First-principles data

Within DFT (r2SCAN), gadolinium-155 Mössbauer spectra of Sr<sub>2</sub>GdCu<sub>2</sub>GaO<sub>7</sub> (Ima2, orthorhombic) is found to have an isomer shift δ at the Gd site referred to a source embedded in SmPd<sub>3</sub> of 0.56 mm/s, a quadrupole coupling eQV_zz at the Gd site of -2.91 mm/s, a principal EFG component V<sub>zz</sub> at the Gd site of -6.60 ×10²¹ V/m² and an electric field gradient asymmetry η at the gadolinium nucleus of 0.18. The 155Gd Mössbauer spectrum of GdAu2Si2 (I4/mmm) was studied in DFT (r2SCAN), where its isomer shift δ at the Gd site referred to a source embedded in SmPd<sub>3</sub> equals 0.71 mm/s, its quadrupole coupling eQV_zz at the Gd site equals 0.05 mm/s, its principal EFG component V<sub>zz</sub> at the Gd site equals 0.109 ×10²¹ V/m² and its electric field gradient asymmetry η at the gadolinium nucleus equals 0.67.